Simulation summary

| Compound | System | Functional | Remark | Result |
|---|---|---|---|---|
| GeH4/chlorinated m-HfO2(-111) with 2.3 terminal + 6.9 bridging Cl nm⁻² | coverage 0.76 per nm², intact | r2SCAN+rVV10 | not checked against measurements | adsorption energy (negative if bound) -0.19 eV |
| glassy Ga2O3 | O atom (bonded to 3 Ga at 1.88 to 1.97 Å), defect-free, quenched sample 1 | r2SCAN with semicore states | such values missed their lab check; a learned potential made the glass | quadrupole coupling C_Q of ¹⁷O 3.59 MHz |